| formula | method | remark | first-neighbour Au distance at the step foot [angstrom] | Bader atomic charge at the step foot [e] | size of the Hirshfeld local spin moment at the step foot [Bohr magnetons] |
|---|---|---|---|---|---|
| one adsorbed iridium atom at a step with a triangular microfacet (B type) on the (111) surface of gold | r2SCAN+rVV10 | the adatom is metastable, as it's lower once it enters or rearranges the surface; functionals disagree on its spin | 2.54 | 0.03 | 1.05 |